Q: What does a collision-limit estimate on ωB97M(2)//PBE0-D3(BJ) give for the gas-phase reaction Lu(OMe)3 → Lu(OMe)2 + OMe (remark: not checked against measurements)?
A: The log10 of an upper bound on the high-pressure rate constant in s⁻¹ at 200 °C is -29.1, the log10 of an upper bound on the high-pressure rate constant in s⁻¹ at 300 °C is -20.8 and the log10 of an upper bound on the high-pressure rate constant in s⁻¹ at 400 °C is -14.9.

Q: What does a collision-limit estimate on ωB97M(2)//PBE0-D3(BJ) give for the gas-phase reaction GaMe2(SiCl3) → GaMe2 + SiCl3 (remark: not checked against measurements)?
A: The log10 of an upper bound on the high-pressure rate constant in s⁻¹ at 200 °C is -15.1, the log10 of an upper bound on the high-pressure rate constant in s⁻¹ at 300 °C is -9.2 and the log10 of an upper bound on the high-pressure rate constant in s⁻¹ at 400 °C is -5.0.